First-principles data

amorphous ternary oxide containing indium and zinc in a mole ratio of 1 to 5, Zn atom (bonded to 4 O; 3.91 Å from the defect) at interstitial H (charge +1; as a hydroxyl; nearest metals Zn at 2.3 Å, Zn at 2.4 Å, Zn at 2.5 Å, Zn at 2.6 Å and Zn at 3.1 Å)
functional: HSE06 on r2SCAN geometries
remark: such values missed their lab check; a learned potential made the glass
⁶⁷Zn NMR quadrupolar coupling parameter C_Q: -19.8 MHz

amorphous In-Ga-Zn oxide (In:Ga:Zn = 1:3:6), Zn atom (bonded to 4 O; 2.77 Å from the defect) at interstitial H (charge +1; as a hydroxyl; nearest metals Zn at 2.2 Å, Zn at 2.4 Å, Ga at 2.4 Å, In at 2.7 Å and Zn at 2.8 Å)
functional: HSE06 on r2SCAN geometries
remark: such values missed their lab check; a learned potential made the glass
⁶⁷Zn NMR quadrupolar coupling parameter C_Q: -15.8 MHz

amorphous mixed oxide of indium, gallium and zinc in the atomic proportions 2:1:3, Zn atom (bonded to 5 O at 2.04 to 2.16 Å), defect-free, melt-quenched sample 6
functional: LAK on r2SCAN geometries
remark: such values missed their lab check; a learned potential made the glass
⁶⁷Zn NMR quadrupolar coupling parameter C_Q: 17.8 MHz

amorphous ternary oxide containing gallium and zinc in a mole ratio of 1 to 2, Zn atom (bonded to 4 O; 3.76 Å from the defect) at an O vacancy (charge 0; the missing O was bonded to 1 Ga and 2 Zn; nearest metals Ga at 1.5 Å, Zn at 1.5 Å, Zn at 1.9 Å, Ga at 3.0 Å and Zn at 3.3 Å)
functional: r2SCAN meta-GGA
remark: such values missed their lab check; a learned potential made the glass
⁶⁷Zn NMR quadrupolar coupling parameter C_Q: 14.1 MHz
asymmetry parameter of the nuclear quadrupole interaction: 0.61

amorphous ternary oxide containing indium and zinc in a mole ratio of 1 to 2, Zn atom (bonded to 4 O; 2.45 Å from the defect) at interstitial H (charge -1; as a hydroxyl; nearest metals Zn at 2.2 Å, Zn at 2.5 Å, Zn at 2.6 Å, In at 2.8 Å and In at 2.9 Å)
functional: r2SCAN meta-GGA
remark: such values missed their lab check; a learned potential made the glass; it may ionize in a larger cell; metals trap two of the electrons, and in HSE06 such forms are almost never as stable as charge +1
⁶⁷Zn NMR quadrupolar coupling parameter C_Q: -23.3 MHz
asymmetry parameter of the nuclear quadrupole interaction: 0.80

amorphous ternary oxide containing indium and zinc in a mole ratio of 1 to 3, Zn atom (with a share of the trapped electrons; neighbours O at 1.94 and 2.10 Å; H at 1.89 Å; nearest metal Zn at 2.47 Å; 1.53 Å from the defect) at an O vacancy holding one H (charge -1; as H on metal; the missing O was bonded to 1 In and 3 Zn; nearest metals Zn at 1.5 Å, Zn at 1.9 Å, In at 2.2 Å, Zn at 2.7 Å and Zn at 2.9 Å)
functional: r2SCAN meta-GGA
remark: such values missed their lab check; a learned potential made the glass; it may ionize in a larger cell; metals trap two of the electrons, and in HSE06 such forms are almost never as stable as charge +1
⁶⁷Zn NMR quadrupolar coupling parameter C_Q: -24.6 MHz
asymmetry parameter of the nuclear quadrupole interaction: 0.64

amorphous Ga-Zn oxide (Ga:Zn = 1:5), Zn atom (bonded to 4 O; 3.25 Å from the defect) at an O vacancy (charge 0; the missing O was bonded to 4 Zn; nearest metals Zn at 1.5 Å, Zn at 1.8 Å, Zn at 1.9 Å, Zn at 2.5 Å and Zn at 3.3 Å)
functional: LAK on r2SCAN geometries
remark: such values missed their lab check; a learned potential made the glass
⁶⁷Zn NMR quadrupolar coupling parameter C_Q: 29.0 MHz

amorphous ternary oxide containing gallium and zinc in a mole ratio of 1 to 1, Zn atom (bonded to 4 O; 2.44 Å from the defect) at an O vacancy (charge +2; the missing O was bonded to 1 Ga and 3 Zn; nearest metals Ga at 2.1 Å, Zn at 2.2 Å, Zn at 2.3 Å, Zn at 2.4 Å and Zn at 3.7 Å)
functional: LAK on r2SCAN geometries
remark: such values missed their lab check; a learned potential made the glass
⁶⁷Zn NMR quadrupolar coupling parameter C_Q: 44.9 MHz

amorphous Ga-Zn oxide (Ga:Zn = 2:1), Zn atom (bonded to 4 O; 3.49 Å from the defect) at interstitial H (charge -1; as H on metal; nearest metals Zn at 1.7 Å, Zn at 1.7 Å, Ga at 2.5 Å, Ga at 3.1 Å and Ga at 3.3 Å)
functional: r2SCAN meta-GGA
remark: such values missed their lab check; a learned potential made the glass; usually not the lowest form at this charge; includes a lasting rearrangement of the glass; the sign means little, as η is near 1
⁶⁷Zn NMR quadrupolar coupling parameter C_Q: -13.7 MHz
asymmetry parameter of the nuclear quadrupole interaction: 0.97

amorphous InGaZnO4, Zn atom (bonded to 5 O; 3.48 Å from the defect) at an O vacancy holding one H (charge -1; as H on metal; the missing O was bonded to 1 In, 2 Ga and 1 Zn; nearest metals Zn at 1.9 Å, Ga at 1.9 Å, In at 2.5 Å, Ga at 2.9 Å and Ga at 3.1 Å)
functional: r2SCAN meta-GGA
remark: such values missed their lab check; a learned potential made the glass; it may ionize in a larger cell; metals trap two of the electrons, and in HSE06 such forms are almost never as stable as charge +1; includes a lasting rearrangement of the glass
⁶⁷Zn NMR quadrupolar coupling parameter C_Q: 22.0 MHz
asymmetry parameter of the nuclear quadrupole interaction: 0.30